DFT results

Fe4 Ga1 Ti5 (P4/mmm, tetragonal) was studied in GGA-PBEsol, where its C$_{33}$ equals 230.9 GPa, its C$_{44}$ equals 81.30 GPa, its polycrystalline Poisson's ratio ν (Hill average) equals 0.308, its polycrystalline longitudinal elastic wave velocity v$_{l}$ equals 6.548 km/s, its polycrystalline shear wave velocity equals 3.447 km/s and its θ$_{D}$^el equals 488.3 K.
Ba3 La1 O4 (I4/mmm, tetragonal) was studied in GGA-PBEsol, where its C$_{33}$ equals 147.0 GPa, its C$_{44}$ equals 37.31 GPa, its polycrystalline Poisson's ratio ν (Hill average) equals 0.301, its polycrystalline longitudinal elastic wave velocity v$_{l}$ equals 4.665 km/s, its polycrystalline shear wave velocity equals 2.489 km/s and its θ$_{D}$^el equals 307.9 K.
Au1 N3 Ti4 (P6$_{3}$/mmc, hexagonal) was studied in HSE06, where its C$_{33}$ equals 412.8 GPa, its C$_{44}$ equals 89.88 GPa and its polycrystalline Poisson's ratio ν (Hill average) equals 0.285.
Cu2 La3 Zn7 (C2/m, monoclinic) was studied in GGA-PBEsol (remark: doubtful: it relaxed to a cell whose proportions differ from the given one's by over 8%), where its C$_{33}$ equals 116.2 GPa, its C$_{44}$ equals 28.59 GPa, its polycrystalline Poisson's ratio ν (Hill average) equals 0.347, its polycrystalline longitudinal elastic wave velocity v$_{l}$ equals 3.853 km/s, its polycrystalline shear wave velocity equals 1.867 km/s and its θ$_{D}$^el equals 237.4 K.